Ba$_2$Y$_2$AsP [#74], on the lattice of Ba2Sc2AsP / DFT (PBEsol) / lowest q = 0 optical phonon frequency ν$_{opt}$ (minus sign if imaginary): -80.02 cm-1
CaPdPtGa$_2$ [#119] / PET-OMat-S (machine-learned potential) / formation energy: -0.8 eV atom⁻¹
LaYO$_2$ [#166] / AM05 / calculated VBM–CBM gap: 0.0 eV
LaPt$_4$Al$_3$ [#166], +2.25% biaxial strain in the (11-20) plane / DFT (PBEsol) (remark: without LO-TO splitting) / maximum zone-center phonon frequency (no LO-TO splitting): 335 cm-1
SrAl$_2$SiSn [#156] / DFT-LDA / near-Fermi-level density of states (DOS, window half-width ≈ 0.2 eV): 0.213 states/eV per atom
Zn$_5$SSe$_2$Te$_2$ [#107] / DFT (PBEsol) / near-Fermi-level density of states (DOS, window half-width ≈ 0.2 eV): 0.165 states/eV per atom
Ta$_2$NbAsP$_2$ [#9] / GAM / mean atomic volume: 15 Å^3/atom
GeSb3 [R-3m] / SOGGA (remark: doubtful: it relaxed to a cell whose proportions differ from the given one's by over 8%) / lowest q = 0 optical phonon frequency ν$_{opt}$ (minus sign if imaginary): 21.95 cm-1
Al$_2$SiS [#122], +2% uniaxial strain along [100], other dimensions held / r2SCAN meta-GGA / strain energy: 2.711 meV/atom / tension-positive uniaxial stress: 2.048 GPa
α-SnS [Pnma], -1% biaxial strain in the (100) plane / HSEsol / calculated lowest direct bandgap: 1.619 eV [expt.: unstrained SnS (orthorhombic, Pnma): smallest direct gap 1.3 eV (bulk)]
Ti$_4$NiCu [#123] / DFT-LDA (remark: doubtful: it includes the strain energy of another functional's geometry) / formation energy: -0.2 eV atom⁻¹
In$_6$PSb$_3$As$_2$ [#5] / DFT (PBEsol) / G$_H$: 23.72 GPa / isotropic Young's modulus in the Voigt–Reuss–Hill (VRH) scheme: 61.40 GPa / highest Γ-point phonon frequency of the simulation cell: 292.8 cm-1 / enthalpy of mixing ΔH$_{mix}$ from the C222 end members In$_6$PAs$_5$ and In$_6$PSb$_5$: 7.122 meV/atom / Poisson's ratio (Voigt–Reuss–Hill average): 0.294 / empirical Vickers hardness estimate: 3.582 GPa
BaPt$_4$Ga [#216] / HSE06 hybrid DFT / near-Fermi-level density of states (DOS, window half-width ≈ 0.2 eV): 0.247 states/eV per atom
Pb$_7$Ge$_4$Si [#156] / DFT-LDA / mean atomic volume: 31 Å^3/atom
Mo$_2$Co [#140], on the lattice of Ta2Co / r2SCAN-L / calculated VBM–CBM gap: 0.0 eV
Ni5SbTe2 [I4/mmm], at 4 GPa / rVV10 (remark: without LO-TO splitting) / maximum zone-center phonon frequency (no LO-TO splitting): 255 cm-1
HgZn$_5$S$_3$Se$_3$ [#156] / Stillinger-Weber (force field) / G$_H$: 30.93 GPa / isotropic Young's modulus in the Voigt–Reuss–Hill (VRH) scheme: 81.68 GPa / c$_{11}$: 114.4 GPa / c$_{12}$: 54.29 GPa / c$_{13}$: 53.51 GPa / c$_{33}$: 132.8 GPa
HfSnS$_3$Te [#156] / rVV10 / lowest q = 0 optical phonon frequency ν$_{opt}$ (minus sign if imaginary): 15.45 cm-1
Ti$_4$MoWC$_4$ [#6], +1.5% biaxial strain in the (001) plane / DFT (PBEsol) / lowest q = 0 optical phonon frequency ν$_{opt}$ (minus sign if imaginary): 128.9 cm-1
La3AuAl3Si2 [P-62m] / r2SCAN meta-GGA / near-Fermi-level density of states (DOS, window half-width ≈ 0.2 eV): 0.460 states/eV per atom
CaPb2Br5Cl [Cm] / r2SCAN meta-GGA (remark: doubtful: it includes the strain energy of another functional's geometry) / formation energy: -1.6 eV atom⁻¹
Ti2PtPdGa2 [P-6m2] / r2SCAN meta-GGA / near-Fermi-level density of states (DOS, window half-width ≈ 0.2 eV): 0.590 states/eV per atom
RhPt$_2$Cu [#47] / HSE06 hybrid DFT / formation energy: -0.1 eV atom⁻¹
Mo$_2$RuAl [#99], on the lattice of Mo2RuCu / DFT-LDA / near-Fermi-level density of states (DOS, window half-width ≈ 0.2 eV): 0.768 states/eV per atom / mean magnitude of the group velocity on the Fermi surface: 3.318 10⁵ m/s